crystal  space group  functional  net magnetic moment [μB per atom]
monoclinic Li2Ni3O6  #12  r2SCANh  0.00
trigonal F6SnTh  #143  r²SCAN  0.00
hexagonal B2HfIr3  #191  r²SCAN  0.00
EuThF6  P-6m2  r²SCAN  0.88
orthorhombic Cu2HfMgTe4  #35  HSEsol  0.00
Rb3ZnP2H  Cm  r²SCAN  0.00
tetragonal Fe2Ga8Lu  #139  r²SCAN  0.00
monoclinic AsLaO3  #11  r²SCAN  0.00